With HSE06 ΔSCF, we obtain for a Si atom (bonded to 1 H at 1.45 Å and 3 O at 1.63 to 1.64 Å; bonded to the added H; 0.2 Å into the amorphous SiO2 from the interface) at interstitial H (charge -1; 0.4 Å into the amorphous SiO2 from the interface) in a stack of all-amorphous HfO₂-on-SiO₂ stack (remark: atoms' shifts narrowly missed their lab check; one small model of the interface; includes a wider rearrangement of the stack; the frozen core made Si's shifts 12% too large in test molecules) a ΔE_B(Si 2p) referenced to the average line position inside the a-SiO₂ layer without the defect of -1.18 eV.
Calculations on a Si atom (bonded to 3 O at 1.58 to 1.79 Å and 1 N at 1.74 Å; 1.9 Å from the defect's centre; 1.0 Å into the amorphous SiO2 from the interface at the N face (000-1) of GaN) at an O vacancy (charge +2; 2.7 Å into the amorphous SiO2 from the interface at the N face (000-1) of GaN) in a stack of SiO2 on the polar faces of GaN with PBEsol ΔSCF on HSE06 geometries (remark: atoms' shifts narrowly missed their lab check; one small model of the interface; the frozen core made Si's shifts 12% too large in test molecules) yield a ΔE_B(Si 2p) referenced to the average line position inside the a-SiO₂ layer without the defect of 1.35 eV, an initial-state Si 2p CLS vs. the mean line of the defect-free a-SiO₂ interior of 2.04 eV and a ΔBE(Si 2p), final-state component, w.r.t. avg. BE inside defect-free a-SiO₂ of -0.69 eV.
Calculations on a Si atom (bonded to 3 C at 1.86 to 1.97 Å; 1.9 Å from the defect's centre; 6.4 Å into the 4H-SiC from the interface at the C face (000-1) of 4H-SiC) at a C vacancy (charge 0; 6.4 Å into the 4H-SiC from the interface at the Si face (0001) of 4H-SiC) in a stack of SiO₂/4H-SiC (polar faces) with HSE06 ΔSCF (remark: atoms' shifts narrowly missed their lab check; one small model of the interface; the frozen core made Si's shifts 12% too large in test molecules) yield a Si 2p binding energy shift with respect to the same atom without the defect of -0.46 eV.
Calculations on a Si atom (bonded to 3 N at 1.75 to 1.83 Å and 1 Si at 2.57 Å; 1.3 Å from the defect's centre; 3.3 Å into the amorphous Si3N4 from the interface at the N face (000-1) of GaN) at an N vacancy (charge +1; 4.0 Å into the amorphous Si3N4 from the interface at the N face (000-1) of GaN) in a stack of slab of GaN with Si₃N₄-covered polar faces with r2SCAN ΔSCF on HSE06 geometries (remark: atoms' shifts narrowly missed their lab check; one small model of the interface; the frozen core made Si's shifts 12% too large in test molecules) yield a ΔE_B(Si 2p) referenced to the average line position inside the a-Si₃N₄ layer without the defect of -0.50 eV.
Calculations on a Si atom (bonded to 2 N at 1.71 to 1.72 Å and 2 Si at 2.32 to 2.37 Å; bonded to the added N; 1.3 Å into the Si from the interface) at a regular Si-Si bond with added N (charge -1; 1.0 Å into the Si from the interface) in a stack of nitrided SiO2 on Si(001) with r2SCAN ΔSCF on HSE06 geometries (remark: atoms' shifts narrowly missed their lab check; one small model of the interface; the frozen core made Si's shifts 12% too large in test molecules) yield a Si 2p binding energy minus its mean over interior atoms of the silicon without the defect of 0.27 eV.
Calculations on a Si atom (bonded to 3 O at 1.74 to 1.93 Å; 3.2 Å from the defect's centre; 1.1 Å into the amorphous SiO2 from the interface) at an O vacancy with 2 La in place of Hf and Zr beside it (charge -2; 0.8 Å into the orthorhombic Hf0.5Zr0.5O2 from the interface) in a stack of orthorhombic Hf0.5Zr0.5O2(100) on amorphous SiO2 with PBEsol ΔSCF on HSE06 geometries (remark: atoms' shifts narrowly missed their lab check; one small model of the interface; the alloy is an ordered stand-in; the frozen core made Si's shifts 12% too large in test molecules) yield a ΔE_B(Si 2p) referenced to the average line position inside the a-SiO₂ layer without the defect of -2.24 eV, an initial-state Si 2p CLS vs. the mean line of the defect-free a-SiO₂ interior of -1.47 eV and a ΔBE(Si 2p), final-state component, w.r.t. avg. BE inside defect-free a-SiO₂ of -0.77 eV.
Calculations on a Si atom (bonded to 1 H at 1.48 Å, 2 Si at 2.35 Å and 1 Ge at 2.39 Å; bonded to the added H; 1.5 Å into the Si0.75Ge0.25 from the Si0.75Ge0.25/SiO2 interface at the channel's upper face) at a Si vacancy with added 2 H (charge 0; 2.5 Å into the Si0.75Ge0.25 from the Si0.75Ge0.25/SiO2 interface at the channel's upper face) in a stack of HfO₂/SiO₂ on (001) Si₀.₇₅Ge₀.₂₅ coherently strained to silicon with HSE06 ΔSCF (remark: atoms' shifts narrowly missed their lab check; one small model of the interface; the alloy is an ordered stand-in; the frozen core made Si's shifts 12% too large in test molecules) yield a Si 2p binding energy shift with respect to the same atom without the defect of -0.13 eV.
Calculations on a Si atom (bonded to 3 O at 1.66 to 1.84 Å and 1 Hf at 2.80 Å; 1.3 Å from the defect's centre; 0.7 Å into the amorphous SiO2 from the SiO2/HfO2 interface nearest the channel's upper face) at an O vacancy (charge 0; 0.1 Å into the amorphous HfO2 from the SiO2/HfO2 interface nearest the channel's upper face) in a stack of film of HfO₂ on SiO₂-covered Si(001) with r2SCAN ΔSCF on HSE06 geometries (remark: atoms' shifts narrowly missed their lab check; one small model of the interface; includes a wider rearrangement of the stack; atoms move off their sites; a final state kept from drawing electrons into an empty level; the frozen core made Si's shifts 12% too large in test molecules; includes this model's interface dipole) yield a Si 2p binding energy minus its mean over interior atoms of the silicon without the defect of 2.66 eV.
Calculations on O on C's site next to S on C's site in 4H-SiC (P63mc) (4H polytype, charge 0, on the C site with 4 Si at 1.89 Å and the C site with 4 Si at 1.88 to 1.90 Å, atom: Si with 1 O at 1.67 Å, 2 C at 1.88 to 1.91 Å, 2 Si at 2.32 to 2.62 Å and 1 S at 2.58 Å, 1.7 Å from the defect) with r2SCAN ΔSCF (remark: such values missed their lab check; the frozen core may make Si's shifts 10 to 20% too large) yield a ΔE_B(Si 2p) relative to the same site in the perfect lattice of -0.35 eV, a Si 2p core-level binding energy shift relative to the average over Si sites in the perfect crystal of -0.37 eV, an initial-state contribution to the Si 2p core-level shift relative to the same site in the perfect crystal of -0.15 eV and a final-state contribution to the Si 2p core-level shift relative to the same site in the perfect crystal of -0.20 eV.
Calculations on a Si atom (bonded to 4 O at 1.61 to 1.66 Å; bonded to the added O; 1.7 Å into the amorphous SiO2 from the interface) at interstitial O (charge -2; 0.4 Å into the amorphous SiO2 from the interface) in a stack of amorphous Al2O3 on amorphous SiO2 with HSE06 ΔSCF (remark: atoms' shifts narrowly missed their lab check; one small model of the interface; includes a wider rearrangement of the stack; atoms move off their sites; a lower structure may be missing; the frozen core made Si's shifts 12% too large in test molecules) yield a ΔE_B(Si 2p) referenced to the average line position inside the a-SiO₂ layer without the defect of -1.56 eV.